Simulation summary

Calculations on Sc6Pd5Zn [Cmmm] with r²SCAN yield a ρλ along the worst axis of 11.3 ×10⁻¹⁶ Ω m².